1. K2H2VOF5 [C2/c], Pb substituting for V, 1 in 4: WC (remark: doubtful: it includes the strain energy of another functional's geometry) substitution energy E_sub 2.62 eV
2. Sc2NiAg [P4/mmm]: BEEF-vdW D(E) averaged from about 0.2 eV below to about 0.2 eV above EF 0.779 states/eV per atom, average Fermi velocity 4.517 10⁵ m/s